Calculations on a slab model of the (110) surface of HgZnS2 (about 8 Å thick (on the ordered crystal's own axes), with Te for the outermost S) with N12-SX yield a theoretical minimum direct band gap of 2.402 eV.
With HISS, we obtain for the (100) tetragonal MgCdS2 surface (P-4m2) (6.1 Å film) a theoretical minimum direct band gap of 3.653 eV.
With HSE06 hybrid DFT, we obtain for the (110) cubic Fr2ScInCl6 surface (Fm-3m) (7.7 Å film) a theoretical minimum direct band gap of 4.651 eV.
Calculations on the (110) surface of SrAuBi (F-43m) (12.5 Å film) with HSE06 hybrid DFT yield a theoretical minimum direct band gap of 0.442 eV.
Calculations on a freestanding sheet of monoclinic Sb2STe2 (Pm) (2 layers) with HSE06+D3 yield a theoretical minimum direct band gap of 0.810 eV.
Calculations on monoclinic Pb4AsI5 (C2/m) with HSE06 hybrid DFT yield a theoretical minimum direct band gap of 1.265 eV.
With HSE06 hybrid DFT, we obtain for the (100) orthorhombic Ga2PAs surface (Pca21) (10.2 Å film) a theoretical minimum direct band gap of 1.534 eV. Measurements on GaP0.5As0.5 (alloy, F-43m) find a smallest direct gap of 2.04 eV (polycrystal, 1e+17 carriers per cm³, 300 K, electroreflectance).
With HSE06 hybrid DFT, we obtain for the (010) orthorhombic dicopper tin trisulfide surface (Imm2) (22.8 Å film) (remark: doubtful) a theoretical minimum direct band gap of 0.649 eV.
With rev-vdW-DF2+U, we obtain for a freestanding sheet of trigonal FeC6Sn2N6 (P-3) (2 layers) a theoretical minimum direct band gap of 3.933 eV.
With N12-SX, we obtain for a freestanding sheet of orthorhombic Mo2S3Se (Pmc21) (4 layers) a theoretical minimum direct band gap of 0.925 eV.
Calculations on the (11-20) trigonal Rb2LiRhBr6 surface (P-3m1) (14.5 Å film) with HISS yield a theoretical minimum direct band gap of 3.567 eV.
With r2SCAN meta-GGA, we obtain for the (100) monoclinic Cu2InGaSe2Te2 surface (C2) (8.8 Å film) a theoretical minimum direct band gap of 0.994 eV.
With sX-LDA, we obtain for the (100) monoclinic RbAuSeS2 surface (C2/c) (12.1 Å film) a theoretical minimum direct band gap of 2.018 eV.
Calculations on the (11-20) rhombohedral InGaAl3Sb5 surface (R3m) (8.8 Å film) with HISS yield a theoretical minimum direct band gap of 1.950 eV.
Calculations on Sr2SiO4 (Fddd) with GW (G₀W₀@r²SCAN) yield a theoretical minimum direct band gap of 6.378 eV.
Calculations on the (110) tetragonal ZrNbO4 surface (I41md) (9.6 Å film) with HSE06 hybrid DFT yield a theoretical minimum direct band gap of 0.715 eV.